First-principles data

Compound, Space group, Case, Functional, Remark, Result, measured
FePdMn2N, #123, -, DFT-PBEsol, -, density of states within about 0.2 eV of the Fermi level 1.048 states/eV per atom; spin polarisation near the Fermi level -11.22 %; largest spin moment on one atom 2.755 μB, -
platinum, #166, (0001) plane strained biaxially by +2%, WC, -, "density of states within about 0.2 eV of the Fermi level 1.977 states/eV per atom; mean Fermi velocity 3.074 10⁵ m/s; mean in-plane stress, positive in tension 5.991 GPa", -
Y2AsBi, P4/mmm, -, DFT (LDA), -, density of states within about 0.2 eV of the Fermi level 0.117 states/eV per atom, -
tungsten phosphide, #141, -, BEEF-vdW, -, density of states within about 0.2 eV of the Fermi level 0.564 states/eV per atom, -
Sc3Zr2Co2, #12, -, DFT-PBEsol, -, density of states within about 0.2 eV of the Fermi level 1.105 states/eV per atom, -
CaIn, Pm-3m, on the lattice of CaLi, DFT (r2SCAN), -, density of states within about 0.2 eV of the Fermi level 0.492 states/eV per atom; mean Fermi velocity 9.551 10⁵ m/s; shear modulus (Hill average) 14.65 GPa; Young's modulus (Hill average) 35.61 GPa; elastic constant C11 29.87 GPa; elastic constant C12 16.39 GPa, -
Hf2CrMn3, #166, -, MS0, doubtful, density of states within about 0.2 eV of the Fermi level 0.659 states/eV per atom; spin polarisation near the Fermi level 4.04 %; largest spin moment on one atom 1.973 μB, -
CoCu3Al6, #156, uniaxial [1-100] strain of -1%, SG4, -, density of states within about 0.2 eV of the Fermi level 0.194 states/eV per atom, -
Ti5WCo4, #123, at a pressure of 5 GPa, DFT (r2SCAN), -, density of states within about 0.2 eV of the Fermi level 0.958 states/eV per atom, -
SrLa2Ag3Au3, #189, with the lattice vectors of SrLa2Cu3Ag3, DFT (r2SCAN), -, density of states within about 0.2 eV of the Fermi level 0.576 states/eV per atom, -
NbIr2Al5, #139, with the lattice vectors of NbNi2Al5, SCAN+rVV10, -, density of states within about 0.2 eV of the Fermi level 0.081 states/eV per atom, -
Sr2Pt4Si3, #119, (100) plane strained biaxially by -1%, DFT (r2SCAN), -, "density of states within about 0.2 eV of the Fermi level 0.570 states/eV per atom; energy relative to the unstrained cell 2.131 meV/atom; mean in-plane stress, positive in tension -1.682 GPa", -
Nb2PdSe4, #12, with the lattice vectors of Nb2PdTe4, optB86b-vdW, "doubtful: a control may not isolate what it is meant to, or may not be quite as described", density of states within about 0.2 eV of the Fermi level 0.362 states/eV per atom, -
NbRu2Zn, #225, -, HSE12, -, density of states within about 0.2 eV of the Fermi level 0.509 states/eV per atom; mean Fermi velocity 5.791 10⁵ m/s, -
triiron aluminide, #225, uniaxial [110] strain of +1.5%, DFT (r2SCAN), "doubtful: the cells may differ in a second way, such as a distortion that only some of them made, so their differences needn't come from the stated change", density of states within about 0.2 eV of the Fermi level 0.563 states/eV per atom; mean Fermi velocity 4.341 10⁵ m/s; spin polarisation near the Fermi level -39.37 %; largest spin moment on one atom 2.639 μB; orbital moment of the most magnetic element 0.056 μB; energy relative to the unstrained cell -12.56 meV/atom, "unstrained Fe3Al (D03, Fm-3m): ordered moment 2.14 μB (for Fe, the other Fe site, not Fe1)"
Lu6In2O, Fm-3m, "+2% biaxial strain in the (001) plane, other dimensions held", DFT-PBEsol, -, "density of states within about 0.2 eV of the Fermi level 0.881 states/eV per atom; energy relative to the unstrained cell 8.474 meV/atom; mean in-plane stress, positive in tension 3.072 GPa", -
Sr6IrO, #162, uniaxial [0001] strain of +0.8%, r2SCAN+SOC, -, "density of states within about 0.2 eV of the Fermi level 0.643 states/eV per atom; energy relative to the unstrained cell 0.523 meV/atom; uniaxial stress, positive in tension 0.473 GPa", -
Mn4Ir2Co, #166, -, DFT-PBEsol, -, density of states within about 0.2 eV of the Fermi level 1.135 states/eV per atom; spin polarisation near the Fermi level 55.15 %; largest spin moment on one atom 3.153 μB, -
Zr2TiCu3, #123, -, HSE12s, -, density of states within about 0.2 eV of the Fermi level 0.417 states/eV per atom; spin polarisation near the Fermi level -10.90 %; largest spin moment on one atom 1.129 μB, -
NbAg5, #123, -, WC, -, density of states within about 0.2 eV of the Fermi level 0.574 states/eV per atom, -
Hf2V3Co, #166, at a pressure of 15 GPa, DFT (r2SCAN), -, density of states within about 0.2 eV of the Fermi level 0.665 states/eV per atom, -
ZrMoS2Te2, P3m1, -, DFT (LDA), -, density of states within about 0.2 eV of the Fermi level 0.420 states/eV per atom, -
Co2AgCuAl6, #156, at a pressure of 6 GPa, AM05, -, density of states within about 0.2 eV of the Fermi level 0.357 states/eV per atom, -
Ba2Sr2Zn, #139, -, AM05, -, density of states within about 0.2 eV of the Fermi level 0.970 states/eV per atom, -
Sn2VSe5S, #8, -, rev-vdW-DF2, -, density of states within about 0.2 eV of the Fermi level 0.410 states/eV per atom; spin polarisation near the Fermi level 37.86 %; largest spin moment on one atom 0.595 μB, -
MgLu2S3, #164, -, TM, -, density of states within about 0.2 eV of the Fermi level 0.255 states/eV per atom, -
Mg2Sc2Li, I4/mmm, on the lattice of Mg2Sc2Cu, DFT (LDA), -, density of states within about 0.2 eV of the Fermi level 1.119 states/eV per atom, -
NbMo6, #69, -, DFT (LDA), -, density of states within about 0.2 eV of the Fermi level 0.542 states/eV per atom, -
HfTa4Fe, #12, -, rMS-RPBEl, -, density of states within about 0.2 eV of the Fermi level 1.034 states/eV per atom; spin polarisation near the Fermi level 1.47 %; largest spin moment on one atom 1.280 μB, -
In4PSb3, #160, uniaxial [0001] strain of -1.5%, DFT-PBEsol, -, "density of states within about 0.2 eV of the Fermi level 0.056 states/eV per atom; energy relative to the unstrained cell 1.712 meV/atom; uniaxial stress, positive in tension -1.114 GPa", -
RhCo6, C2/m, +1.5% biaxial strain in the (001) plane, DFT (r2SCAN), -, "density of states within about 0.2 eV of the Fermi level 0.756 states/eV per atom; spin polarisation near the Fermi level -60.56 %; largest spin moment on one atom 1.973 μB; mean in-plane stress, positive in tension 5.730 GPa", -
Cd2SeTe, #129, -, vdW-DF-cx, -, density of states within about 0.2 eV of the Fermi level 0.338 states/eV per atom, -